{"formula": "RhCuAl₄", "sg": "C2/m", "xc": "MACE-MPA-0 (machine-learned potential)", "GH [GPa]": 47.28, "Young's modulus (Voigt–Reuss–Hill average) [GPa]": 126.8, "polycrystalline Poisson's ratio ν (Hill average)": 0.341, "longitudinal sound speed in the polycrystalline material [km/s]": 6.059, "isotropic aggregate VS [km/s]": 2.975, "Debye temperature derived from elastic moduli [K]": 410.6}
{"formula": "CsYbO2", "sg": "R-3m", "xc": "MACE-MPA-0 (machine-learned potential)", "remark": "doubtful: it relaxed to a cell whose proportions differ from the given one's by over 8%", "GH [GPa]": 24.03, "Young's modulus (Voigt–Reuss–Hill average) [GPa]": 62.70, "c11 [GPa]": 98.00, "c12 [GPa]": 39.28, "c13 [GPa]": 30.17, "c33 [GPa]": 88.58}